First-principles data

compound  space group  system  method  remark  result
Ga4PAs3  P3m1  neutral As vacancy (site 1 of 6), 48-atom cell  DFT-r2SCAN  -  mean outward NN displacement Δr around the defect -0.280 Å; maximum host-atom displacement 0.324 Å
Pt1 Si1 Y1  Pnma  -  DFT-HSE06  -  density of states N(E) averaged over approximately E_F ± 0.4 eV 0.310 states/eV per atom
Y6C2NTe3  -  (010) film, about 11 Å thick ({11-20} on the underlying hexagonal axes), with S for the outermost Te  DFT-HSE06  -  computed E_g 0.00 eV
Co1 Fe2(10-10) surface  P-3m1  10.3 Å thick film  DFT-r2SCAN  -  net spin moment 2.48 μB/atom
Ba1 Cu2 Sb2 Se6  P-1  -  DFT-HSE06  -  computed E_g 1.27 eV
Li1 Pb1 Rh1 Zr1  F-43m  -  PET-OMat-S (machine-learned potential)  -  B_0 112 GPa
C1 Ga1 Ti2(11-20) surface  R-3m  4.6 Å thick film  MS1  doubtful: it includes the strain energy of another functional's geometry  specific surface energy 2.54 J/m2
paramelaconite (Cu4O3)  -  Mo incorporated on the Cu sublattice (Mo_Cu) (2-fold site), 1 in every 16 substituted  DFT-HSE06  doubtful  maximum spin magnetic moment on a single atom 3.357 μ_B
Ba1 Mg3(110) surface  Fm-3m  5.5 Å thick film  TM  -  computed E_g 0.00 eV
Fe4 Hf1 Mg1  F-43m  Ni incorporated on the Fe sublattice (Ni_Fe), 1 in every 16 substituted  DFT-PBEsol  -  density of states N(E) averaged over approximately E_F ± 0.4 eV 0.860 states/eV per atom; spin polarization ratio near the Fermi energy -7.55 %; net μ_spin per cell 22.86 μ_B; maximum spin magnetic moment on a single atom 1.670 μ_B
Al2 As3 Ga3 N2(11-20) surface  R3m  7.3 Å thick film  DFT-PBEsol  -  specific surface energy 0.23 J/m2
Cs2PoAt6  Fm-3m  Al substituting for Po, 1 in 4  DFT-r2SCAN  -  energy of substitution -0.48 eV